First-principles data

a Si vacancy near the interface of SiO2 on Si0.75Ge0.25(110) strained to Si, 4.5 Å into the Si0.75Ge0.25 from interface 2, at a site bonded to 1 Ge + 3 Si
functional: HISS
remark: one site in one model; one charge is only metastable; a broken-symmetry spin state; the same calculation in HSE06 missed its lab check
thermodynamic charge-state transition energy (+1/0) from the valence band top of Si0.75Ge0.25: -0.09 eV